Task: estimate the PET-OMAD-S (machine-learned potential) result for Ba2TiSnO6 (barium titanium tin oxide) (Fm-3m) (under 8 GPa).
Answer: volume 12.7 Å³/atom

Task: estimate the PET-OMat-S (machine-learned potential) result for Ti4Pt3NiSi8 (titanium platinum nickel silicide) (Pm) (-1% [001] uniaxial strain).
Answer: volume 15.3 Å³/atom

Task: estimate the PBE+D3(BJ) result for CuSnO2 (copper tin oxide) (P4/nmm).
Answer: density of states within about 0.2 eV of the Fermi level 0.390 states/eV per atom

Q: What does PBE+D3(BJ) give for InGaS2 (P-3m1) (remark: without LO-TO splitting)?
A: The top optical phonon is 323 cm-1.